CuCo2NbTa2 [I4/mmm] | BEEF-vdW (remark: doubtful: it includes the strain energy of another functional's geometry) | energy of mixing ΔE_mix (reference states: Ta3Co2Cu and Nb3Co2Cu, both in space group P4/mmm): -6.134 meV per atom